## monoclinic HfO2, C_i, μ_tot(q = +1) = 1 μB, μ_tot(q = 0) = 0 μB
HISS results
remark: the host also self-traps holes; such values missed their lab check
PL FWHM (0 K, hole capture, initial charge 0): 0.64 eV

## α-cristobalite SiO2(101) at a single-silanol coverage of 4.9 groups/nm², etch step (*CH2)(*O)2SiF + HCl(g) → (*CH2)(*O)SiClF + *OH (HCl breaking the Si-O back bond; CH2 in place of one of the site's O neighbours), 1.63 nm² supercell
HSE06-D3(BJ)//r2SCAN+rVV10 results
remark: not checked against measurements
ΔE_ads prior to reaction (< 0 when bound): -0.38 eV
reaction energy ΔEr (product relative to isolated reactants): 0.78 eV
reaction energy ΔE at the best site identified (product minus isolated reactants): 0.13 eV

## hcp Ru(0001) / 14.7 O atoms per nm² / CsCl-type NiAl(110) junction, from bottom to top, 13:7 cell coincidence, strain no more than 1.1%, close-packed rows aligned
PBEsol + Landauer transport results
remark: the same calculation in r2SCAN missed its lab check on sharp joins of pure metals; an idealized interface; its magnetic state is unsure; a lower structure may exist
RA product: 2.71 fΩ m²
mean reflection coefficient for electrons arriving from the bottom Ru layer: 83.0 %
average reflection probability of electrons arriving from the overlying NiAl: 72.3 %
Landauer conductance per unit cross-sectional area: 0.2864 ×10¹⁵ S/m²

## reaction Ru(tmm)(CO)3* → Ru(tmm)(CO)2* + CO* on Ru(10-15), tmm: trimethylenemethane
rev-vdW-DF2 results
remark: this method missed its lab check; an earlier saddle may be higher; it probably has a faster way to split; the saddle is mainly another motion than the bond's breaking
activation energy from the adsorbed reactant: 0.14 eV
ETS relative to the gas-phase reactant: -4.63 eV

## clean TiN(100) vs. amorphous Si3N4 (4.3 NH2/nm², 4.3 NH/nm²), initial uptake of (1-ethyl-1,4-cyclohexadiene)(ethylbenzene)ruthenium with no inhibitor, precursor pressure of 10 Pa
transition-state theory on r2SCAN+rVV10 (no better than guessing on published processes) results
remark: this method missed its lab check on sticking probabilities; first steps on ideal surfaces, not a film's selectivity; one patch of a glass that a learned potential made; the limits are for a further step that takes 1 s or no time; the slab has a lower form; this approach missed its lab check on selectivity; uptake on Si3N4 is rough; uptake on TiN(100) may be too low
lower bound of log10 of the TiN(100)-to-Si3N4 uptake-rate ratio at 150 °C: 8.6
upper limit of lg(R_TiN(100)/R_Si3N4) at T = 150 °C: 10.9

## [MoO4]²⁻(aq) + C3H6O3(aq) ⇌ [MoO3(C3H4O3)]²⁻(aq) + H2O, ligand, in any protonation state: L-lactate
ωB97M-V/SMD//B3LYP-D4 with 12 explicit outer waters plus a DLPNO-CCSD(T) correction found without them results
remark: not checked against measurements, and ωB97M-V/SMD's mean absolute error on binding constants is 1.8 log units
log K value for the reaction at 25 °C: 5.8

## adsorbed CH3CCH on Si-terminated Mo3Si(110)
detailed balance with unit sticking on rev-vdW-DF2 results
remark: this method missed its lab check on binding energies
log10 k_des(200 °C) in s⁻¹: -5.5
log10 k_des(300 °C) in s⁻¹: -1.5
log10 k_des(400 °C) in s⁻¹: 1.3

## interstitial Ge in organosilicate glass (SiCOH) with a CH3/Si ratio of 2/3, +1 charge state, Fermi level at the middle of the gap, averaged over supercells using the most stable site in each
DFT-r2SCAN results
remark: not checked against measurements; the glass is a bond-switching model
heat of solution relative to bulk Ge: 3.33 eV
formation energy with μ_Ge set to the energy of an isolated Ge atom: -0.55 eV

## aqueous cleavage of the Ge-F bond of [GeF5-F]²⁻ by water (helped by HF), 3 more waters included explicitly, 1 mol dm⁻³ etchant, proceeds dissociatively
LC-ωPBE-D3(BJ)/SMD//B3LYP-D4 results
remark: this method missed its lab check; continuum solvation is poor at so high a charge
ΔGRC relative to isolated reactants (T = 25 °C): 16.5 kJ/mol
Gibbs energy of the first transition state relative to the separated reactants (Ge-F breaks and H transfer, 25 °C): 87.4 kJ/mol
ΔG(intermediate) vs. separated reactants (bond broken, site left vacant, 25 °C): 77.7 kJ/mol
Gibbs energy ΔG of the post-reactive complex relative to the reactants at infinite separation (25 °C): 29.7 kJ/mol

## gaseous SiMe(NHMe), name: methyl(methylamido)silicon
ωB97X-D3(BJ) results
Si–C distance (center to ligand): 1.907 angstrom
R_Si–N: 1.707 angstrom
C-Si-N bond angle: 99 °

## CCCC* dissociation into CCC* and C* on Mo(321)
rev-vdW-DF2 results
remark: not checked against measurements
energy change of the surface reaction, each species adsorbed on its own: -0.28 eV

## B4C in Cm, Cl_i
DFT-r2SCAN results
remark: this charge state isn't settled
shortest Cl–B bond length, q = +1: 1.62 angstrom
shortest Cl–B bond length, q = -2: 1.70 angstrom
shortest Cl–B bond length, q = -3: 1.66 angstrom

## Sb(CF3)Cl⁺ + Cl + 2e⁻ channel in electron ionization of gaseous Sb(CF3)Cl2
B2GP-PLYP-D3(BJ)//ωB97X-D3(BJ) results
remark: not checked against measurements
minimum energy thermochemically required for the reaction at 0 K: 12.02 eV

## O vacancy near the interface of SiO2 on Si0.75Ge0.25(110) strained to Si, a-SiO2 side, 3.4 Å from interface 2, site with 2 Si nearest neighbors
DFT-HSE06 results
remark: one site in one model
M_tot (spin) for charge state +1: 1 μ_B
shortest Si···Si separation across the vacancy, charge state +1: 4.06 angstrom
highest Hirshfeld atomic spin density, on Si, q = +1: 0.65 μ_B

## regular Hf-O bond near the interface of monoclinic HfO2(001) on amorphous SiO2, 0.3 Å into the monoclinic HfO2 from interface 1, total charge 0, reaction: Hf-O + H2O → Hf-OH + H-O
RPBE results
remark: one path at one site in one model; not checked against measurements
formation energy of the initial state from the neutral site and gas-phase H2O: -0.09 eV
transition-state energy relative to the isolated neutral site and gas-phase H2O: 1.23 eV
energy of the reaction-path end point relative to the neutral site and H2O at infinite separation: 0.47 eV

## wurtzite GaN, Sb_N, μ_tot(q = +1) = 1 μB, μ_tot(q = 0) = 0 μB
DFT-r2SCAN results
remark: from an extrapolated curve; such barriers missed their lab check, and real ones can be far lower
ΔEb for hole capture, q = 0 (classical, from potential energy curves along the configuration coordinate): 0.02 eV

## boron-doped wurtzite Al0.75Sc0.25N (4.17% of cation sites), cell relaxed to zero stress, single Al34Sc12B2N48 SQS, all units switched together via the layered hexagonal phase
HSE06 on r2SCAN+rVV10 geometries results
theoretical band gap (at the transition state): 2.83 eV

## the reaction CH2NH* → CH2N* + H* on Si-terminated TaSi2(10-12)
harmonic transition-state theory on r2SCAN+rVV10//rev-vdW-DF2 results
remark: the same calculation in rev-vdW-DF2 missed its lab check on barriers; the surface itself rearranges
lg(k_fwd/s⁻¹) at 200 °C: 4.5
lg(k_fwd/s⁻¹) at 300 °C: 6.0
lg(k_fwd/s⁻¹) at 400 °C: 7.1
base-10 logarithm of the per-site reverse rate constant in s⁻¹ at 300 °C and unit coverages: 2.8
log10 of the reaction probability per gas-surface collision at 300 °C: 0.0

## InGaZnO4 (amorphous), Ga atom (bonded to 6 O; 3.46 Å from the defect) at interstitial H (charge -1; as H on metal; nearest metals Zn at 1.6 Å, Zn at 1.7 Å, In at 3.2 Å, In at 3.2 Å and Ga at 3.3 Å)
DFT-r2SCAN results
remark: not checked against measurements; a learned potential made the glass; usually not the lowest form at this charge; without the cell's charged background, about 0.2 eV higher per unit of positive charge; with the core hole its sign may differ
ΔEB(Ga 1s, initial state) with respect to the pristine-film Ga average: -0.14 eV
initial-state Ga 1s core-level shift (CLS) from the same atom's binding energy in the pristine structure: -0.06 eV

## dissociation of gaseous CoCl(CO)3⁺ into Co(CO)3 and Cl⁺
ωB97M-V//ωB97X-D3(BJ) results
remark: not checked against measurements; a ground state's spin is unsure
dissociation energy D_0: 8.39 eV

## Ni4SiY in Cmmm, top surface (010), transport within that plane at right angles to [001], monocrystalline, completely diffuse boundary scattering, cell chosen with a < b
r2SCAN + a Boltzmann size-effect model results
remark: not checked against measurements; its bulk resistivity comes from a calculation that missed its lab check
line resistivity at 295 K (5 nm CD, aspect ratio 1): 55.3 μΩ-cm
line resistivity at 295 K (10 nm CD, aspect ratio 1): 36.8 μΩ-cm
line resistivity at 295 K (20 nm CD, aspect ratio 1): 27.5 μΩ-cm

## HBr adsorbate on (021)-oriented C49 TiSi2 terminated by its Si plane (lattice constants a < c < b)
r2SCAN+rVV10//rev-vdW-DF2 results
remark: the same calculation in rev-vdW-DF2 missed its lab check on binding energies; some starts fell apart, so it may be short-lived
Gibbs free energy change on adsorption (harmonic) at 200 °C and 10 Pa: 0.75 eV
Gibbs free energy change on adsorption (harmonic) at 300 °C and 10 Pa: 0.95 eV
Gibbs free energy change on adsorption (harmonic) at 400 °C and 10 Pa: 1.16 eV

## gas-phase ligand exchange between BCl3 and BH3 to form BHCl2 and BH2Cl
PBE0-D3(BJ)//ωB97X-D3(BJ) results
remark: not checked against measurements
singlet TS enthalpy at 298 K with respect to the isolated reactants (step 2 of 2): -28.0 kJ/mol

## H2S adsorbed on Cu(100), with half a layer of Cl in fourfold hollows (c(2×2)), coverage 0.99 × 10¹⁴ cm⁻², molecular state
r2SCAN+rVV10 results
closest nonbonded contact between adsorbate S and surface Cl: 3.80 angstrom
largest change in d(S–H) from the free to the adsorbed molecule: 0.001 angstrom

## gas-phase dissociative ionization e⁻ + SiH(OMe)2 → SiH(OMe) + OCH3⁺ (rearranged) + 2 e⁻
ωB97M-V//ωB97X-D3(BJ) results
remark: not checked against measurements
minimum energy thermochemically required for the reaction at 0 K: 10.31 eV

## clean tungsten (110) surface, reaction Hf(OtBu)4 → C16H35HfO4* + H* (by C-H scission; Hf(OtBu)4 = tetrakis(tert-butoxo)hafnium) at a full inhibitor layer of 3-hexyne (bound by hexyne → C6H9* + ½ H2; 3.4 per nm²), less one molecule per cell,, 1.48 nm² surface unit cell
r2SCAN+rVV10 results
remark: an unconfirmed saddle
dTS(C–H), reacting atoms: 1.39 angstrom
dTS(H–W), reacting atoms: 1.81 angstrom
dTS(C–W), reacting atoms: 2.43 angstrom

## zincblende GeSi, Au_Ge
G0W0@r2SCAN + r2SCAN relaxation energies results
remark: spin-orbit coupling matters here, and is left out; less sure for a partly filled d or f shell; not converged with the cell's size; not checked against measurements
(0/-1) defect level above the top of the valence band: 0.60 eV

## Si(100)-(2×1) with two Cl atoms per dimer, one at each end, Hf atom (bonded to 4 F, and to 2 Cl of the surface) of intact adsorbed HfF4, adsorbate coverage of 0.85 per nm²
r2SCAN ΔSCF on r2SCAN+rVV10 geometries results
remark: not checked against measurements; at best metastable, as a reacted form is lower; less sure, as electrons probably drifted into a level that the hole pulls down; less sure for a transition metal in a compound
XPS chemical shift of Hf 4f7/2 vs. Hf bonded to 4 F in HfF4(g): -2.25 eV
final-state relaxation contribution to the Hf 4f7/2 chemical shift from hafnium bonded to 4 fluorine atoms in the free HfF4 molecule: -1.89 eV

## adlayer of CH3O on the Al-terminated (110) surface of Al3Ta, 1.4 nm² surface supercell
RPBE//rev-vdW-DF2 results
remark: not checked against measurements
E_f/adsorbate (mean) at 0.7 per nm², gas references CH4, H2O and H2: 0.20 eV
E_f/adsorbate (mean) at 2.9 per nm², gas references CH4, H2O and H2: 0.23 eV
E_f/adsorbate (mean) at 4.3 per nm², gas references CH4, H2O and H2: 0.30 eV
E_f/adsorbate (mean) at 5.7 per nm², gas references CH4, H2O and H2: 0.39 eV
E_f/adsorbate (mean) at 7.2 per nm², gas references CH4, H2O and H2: 0.49 eV
E_f/adsorbate (mean) at 8.6 per nm², gas references CH4, H2O and H2: 0.65 eV

## bare TiN(100), reaction [C5H7O2]* + Mo(PhEt)2 → [C5H7O2]Mo(PhEt)* + PhEt (Mo(PhEt)2 = bis(ethylbenzene)molybdenum) at a full inhibitor layer of acetylacetone (enol) (bound by Hacac → C5H7O2* + ½ H2; 3.4 per nm²), 1.78 nm² cell, gas at 10 Pa
transition-state theory on optB88-vdW//r2SCAN+rVV10 results
remark: not checked against measurements; a higher saddle may lie on the way; from a constrained structure, not a true saddle; the separated products may be too high; with estimated vibrations
log10 of the site-normalized net reaction rate in s⁻¹ at 150 °C, with competing channels neglected: -42.7
log10 of the site-normalized net reaction rate in s⁻¹ at 250 °C, with competing channels neglected: -34.9
log10 of the site-normalized net reaction rate in s⁻¹ at 350 °C, with competing channels neglected: -29.5

## gas-phase dissociative ionization e⁻ + Si(NMe2)2 → Si(NMe2)⁺ + NMe2 + 2 e⁻
r2SCAN-D4//ωB97X-D3(BJ) results
remark: not checked against measurements
minimum energy thermochemically required for the reaction at 0 K: 9.84 eV

## ionizing collision of an electron with a free RuCl3(OH) molecule producing RuCl2(OH) + Cl⁺ + 2e
B2GP-PLYP-D3(BJ)//ωB97X-D3(BJ) results
remark: not checked against measurements; a ground state's spin is unsure
minimum energy thermochemically required for the reaction at 0 K: 15.60 eV